First-principles data

[r²SCAN+D4] HgCdAsBr (Pmma, no. 51): minimum splitting between the top two valence bands near the VBM = 0.00 eV, lowest hole effective mass in any crystal direction = 0.19 m_0, m_h* along the heaviest direction = 9.37 m_0, separation ΔE between the top valence band and the next lower band at the hole band edge = 0.17 eV, averaged effective mass of the heavier carrier type (electron or hole) = 0.52 m_0, electron–hole directional contrast = 6.5
[r²SCAN with independent particles and HSE06's gap, where absorption reaches 1 per μm] Li₃NbS₄ (I4̄2m, no. 121) (remark: by direct transitions alone, 0.19 eV above the indirect gap): photon energy at which the absorption coefficient reaches 1 μm⁻¹ = 3.59 eV
[r2SCAN meta-GGA] LiAlTe₂ (I4̄2d, no. 122): dn_avg/dP = 14.65 10⁻³ per GPa, maximum stress-optic constant C = 39.2 per TPa, maximum M_2 (longitudinal acoustic mode) = 11.06 10⁻¹⁵ s³/kg
[a calculation of effective masses (r²SCAN on HSE06's structure, without spin-orbit coupling)] NaSbO₂ (C2/c, no. 15): lowest hole effective mass in any crystal direction = 0.78 m_0, m_h* along the heaviest direction = 2.88 m_0, separation ΔE between the top valence band and the next lower band at the hole band edge = 1.25 eV, closest approach in energy of the next band to the lowest conduction band in the vicinity of the CBM = 1.41 eV, minimum splitting between the top two valence bands near the VBM = 0.87 eV, r2SCAN mean effective mass m* of the heavier carrier type = 1.49 m_0
[r²SCAN, of the electrons alone, at long wavelengths] RhAsSe (P2₁3, no. 198): optical anisotropy Δn = 0.000, index of refraction = 4.319
[a learned potential, quasi-harmonic to first order, on a structure that the potential relaxed and DFT didn't] TaPdAu (Pnma): thermal expansion coefficient along the c axis at 300 K from a machine-learned potential = 7.7 10⁻⁶/K
[r2SCAN meta-GGA] InBO₂ (R3̄m, no. 166): volumetric mass density = 3.46 g cm⁻³, energy relative to the most stable decomposition products = 20 meV/atom, E_coh = 5.56 eV atom⁻¹
[r²SCAN+D4] Ti₂O₃(CNO)₂ (P1̄, no. 2): lowest optical phonon frequency at Γ = 86 1/cm, highest Γ-point phonon frequency including LO–TO splitting = 2281 1/cm, combined spectral width of the hyperbolic regions = 711 1/cm, lowest IR-active phonon frequency = 86 1/cm
[r2SCAN meta-GGA] Na₅CuO₂S (P4/mmm, no. 123): formation enthalpy = -1.3 eV atom⁻¹
[HSE06 hybrid DFT] Ag2ZnI4 (Pmn21): calculated energy band gap = 3.2 eV
[r²SCAN with spin-orbit coupling, by independent particles and with the shift to HSE06's gap, at 589 nm] Zn₆Ge₃Se₅S₇ (Cm, no. 8), gap: HSE06, wavelength: 589, thickness: 500: SOC-included sub-direct-gap refractive index at 589 nm = 2.57, Δn at 589 nm (with SOC, for hν < direct E_g) = 0.049
[HSE06 hybrid DFT] Sb2O3 (P42/nmc): calculated E_g (direct) = 2.83 eV; vs lab value: Sb2O3 (orthorhombic, Pccn): optical gap 3.3 eV